Formula; System; Method; Remark; Segregation energy from an interstitial site in bulk NiSi2 (negative if bound) (most stable site) [eV]
interstitial C atom at the Σ5 (310)[001] symmetric tilt boundary of fluorite-structured NiSi2; one solute atom per 0.92 nm²; DFT (PBEsol); not checked against measurements; -2.25